bare Mo(110), surface Mo atom (bonded to 10 Mo, and to Ga and Cl of the adsorbate; 0.1 Å above the adsorbate-free surface's top heavy atom) beside reacted GaCl3 (split into Ga (on Mo) and 3 × Cl (on Mo)), coverage 0.89 per nm² by r²SCAN+rVV10 (remark: other products may be lower) => smallest bond length d(Mo–Mo) 2.65 Å, Mo-Mo bond length (max) 3.26 Å, Mo–Ga bond length to the adsorbate 2.59 Å, Mo–Cl bond length to the adsorbate 2.62 Å